According to SCAN+rVV10, ZrHf4Co (P4/mmm) (+2.4% uniaxial strain along [001]) has a mean density of states in a window of roughly ±0.2 eV centred on EF of 1.091 states/eV per atom.
According to rMS-RPBEl, FeYB (P4/nmm) (at 4 GPa) has a mean density of states in a window of roughly ±0.2 eV centred on EF of 0.630 states/eV per atom, a spin polarisation of the electronic states near the Fermi level of -24.08 % and a highest spin moment of any atom of 1.581 μ_B.
According to r2SCAN, CuPt5 (Cmmm) has a mean density of states in a window of roughly ±0.2 eV centred on EF of 0.939 states/eV per atom.
At the SCAN level, Sn3Si2 (R-3m) (+2% biaxial strain in the (0001) plane) shows a mean density of states in a window of roughly ±0.2 eV centred on EF of 0.033 states/eV per atom.
According to OFR2, Zn3Pd5 (Cmmm) (+3% biaxial strain in the (010) plane) has a mean density of states in a window of roughly ±0.2 eV centred on EF of 0.388 states/eV per atom.
At the PBEsol level, Ta5V3 (P4/mmm) (+2% biaxial strain in the (001) plane) shows a mean density of states in a window of roughly ±0.2 eV centred on EF of 1.612 states/eV per atom and a mean biaxial stress (tension positive) of 4.872 GPa.
At the PBEsol level, HgCuGe2P3As (P1) shows a mean density of states in a window of roughly ±0.2 eV centred on EF of 0.446 states/eV per atom.
At the vdW-DF-cx level, Pt (R-3m) shows a mean density of states in a window of roughly ±0.2 eV centred on EF of 1.895 states/eV per atom and a Fermi velocity averaged over the Fermi surface of 3.383 10⁵ m/s.
According to PBEsol, BaCaRh4In2 (P2/m) (+1.2% biaxial strain in the (001) plane) has a mean density of states in a window of roughly ±0.2 eV centred on EF of 0.751 states/eV per atom, an E(ε) − E(0) of 2.266 meV/atom and a mean biaxial stress (tension positive) of 1.302 GPa.
According to vdW-DF-cx, Ga2Au2LuMg2 (R-3m) (on the lattice of Mg2ScAu2Ga2) has a mean density of states in a window of roughly ±0.2 eV centred on EF of 0.354 states/eV per atom.
According to TM, anti-CdI2-type dititanium oxide (+6.75% shear strain between [0001] and [1-100]) has a mean density of states in a window of roughly ±0.2 eV centred on EF of 0.375 states/eV per atom, a Fermi velocity averaged over the Fermi surface of 3.784 10⁵ m/s, an E(ε) − E(0) of 18.72 meV/atom and a shearing stress (τ) of 6.877 GPa.
At the HSE06 level, Al3Cu2CoTaScLi (Pm) (-1.6% biaxial strain in the (001) plane) shows a mean density of states in a window of roughly ±0.2 eV centred on EF of 0.457 states/eV per atom, an E(ε) − E(0) of 3.544 meV/atom and a mean biaxial stress (tension positive) of -2.627 GPa.
At the HSE06 level, AlIrSc (P-62m) shows a mean density of states in a window of roughly ±0.2 eV centred on EF of 0.480 states/eV per atom.
According to MS-PBEl, ZrNi2Sn (P63/mmc) (on the lattice of ZrNi2Ge) has a mean density of states in a window of roughly ±0.2 eV centred on EF of 0.700 states/eV per atom.
At the PBEsol level, B2 YZn shows a mean density of states in a window of roughly ±0.2 eV centred on EF of 1.141 states/eV per atom and a Fermi velocity averaged over the Fermi surface of 2.914 10⁵ m/s.
At the r2SCAN level, CuAgPS4 (I-4) shows a mean density of states in a window of roughly ±0.2 eV centred on EF of 0.642 states/eV per atom.